DFT results

With HSE06@PBE, we obtain for a (100)-oriented surface of ordered In0.5Ga0.5N in Pmn21 (10.0 Å thick film) an electron affinity χ of 4.40 eV.